α-cristobalite SiO2(101) slab terminated by 4.9 single Si–OH groups per nm² of surface, etch step (*O)3GeF + H2O(g) → (*O)2GeF(OH) + *OH (H2O breaking the Ge-O back bond; Ge in place of the reacting Si atom), cell area 1.63 nm²
functional: HSE06-D3(BJ)//r²SCAN+rVV10
remark: not checked against measurements
adsorption energy before reaction (negative if bound): -0.67 eV
reaction energy (from the separated reactants to the product): 0.01 eV
reaction energy (from the separated reactants to the product, at the best site found): -0.16 eV

amorphous HfO2 (6.7 F nm⁻²), ligand transfer F* + BCl3 → Cl* + BFCl2, which hands Cl to a top Hf atom (originally bonded to 5 F and 1 O), 1.19 nm² supercell
functional: r²SCAN+rVV10
remark: not checked against measurements; one patch of a glass that a learned potential made; the surface is metastable, as it has a lower form
adsorption energy before reaction (negative if bound): -1.36 eV
reaction energy (from the separated reactants to the separated products): -0.36 eV
reaction energy (from the separated reactants to the adsorbed products, before desorption): -0.75 eV
desorption energy of the gaseous product: 0.39 eV

otherwise H-saturated Ge(001)(2×1), reaction Si2H6(g) → SiH3* + SiH3* (dissociative adsorption) at the two atoms of one dimer (bare Ge and bare Ge), 2.56 nm² supercell
functional: rev-vdW-DF2//r²SCAN+rVV10
remark: not checked against measurements
adsorption energy before reaction (negative if bound): -0.39 eV
reaction energy (from the separated reactants to the product): -1.74 eV

Si(100)-(2×1):F with one F on each dimer atom, etch step (*Ge)(*Si)SiF2 + F2(g) → (*Si)SiF3 + *GeF (F2 breaking the Si-Ge back bond; once the site has reacted with 1 F2; Ge in place of one of the site's Si neighbours), 1.18 nm² supercell
functional: r²SCAN+rVV10
remark: not checked against measurements
adsorption energy before reaction (negative if bound): -0.19 eV
reaction energy (from the separated reactants to the product, at the best site found): -7.27 eV